First-principles data

We ran HSE06+D3(BJ) on C₁₂H₈Br₂AuN₄ (#2) (at 2.5 gigapascals) and found that its volume per atom is 11.1 A^3/atom.